| Compound | Symmetry | Case | Theory | Remark | Electron effective mass m* [m_0] |
|---|---|---|---|---|---|
| triclinic C9H7N5 | P-1 | at 3 GPa | r2SCAN+D3(BJ) | doubtful: the cell isn't fully relaxed | 2.48 |
| rhombohedral C3H12GaN | R3m | at 8 GPa | r2SCAN+D3(BJ) | doubtful | 1.54 |